Computed values

[transition-state theory on HSE06-D3(BJ)//r2SCAN+rVV10] 4H-SiC(0001), with one H on each top Si atom, reaction Si-H* + HfCp(NMe2)3 → Si-Hf(C5H5)(NMe2)2* + HNMe2 (HfCp(NMe2)3 = (cyclopentadienyl)tris(dimethylamido)hafnium), 0.98 nm² cell, gas at 10 Pa (remark: r2SCAN+rVV10 missed its lab check on sticking probabilities; from a constrained structure, not a true saddle; on the hexagonally stacked one of this polytype's two terraces; with estimated vibrations): Arrhenius activation energy of the reaction from the adsorbed state (250 °C) = 1.71 eV, log10 of the rate constant of the reaction from the adsorbed state in s⁻¹ (250 °C) = -6.0, log10 of the reaction probability per collision (250 °C) = -18.0